DFT results

| crystal | space group | case | functional | remark | top optical phonon [cm⁻¹] |
|---|---|---|---|---|---|
| tetragonal Al2PtRh | P4/mmm, tetragonal | (001) plane strained biaxially by -2.25%, remaining dimensions unchanged | PET-MAD-S 1.6 (machine-learned potential) | without LO-TO splitting | 420 |
| cubic Ca3CTe | Pm-3m, cubic | under uniaxial strain of -2.25% in the [001] direction, other dimensions fixed | RPBE | without LO-TO splitting | 374 |